one added water molecule (whole or as two hydroxyls) in amorphous In-Zn oxide (In:Zn = 1:1), at a site beside a void where it rests at charge 0 as two hydroxyls, with O bonded to Zn at 1.99 Å, Zn at 2.12 Å, Zn at 2.47 Å, and O bonded to Zn at 2.02 Å, In at 2.22 Å, Zn at 2.36 Å by r2SCAN meta-GGA (remark: a learned potential made the glass; not checked against measurements, and a related check on crystals missed; one site in one model) → energy change on splitting the molecule into two hydroxyl groups -0.74 eV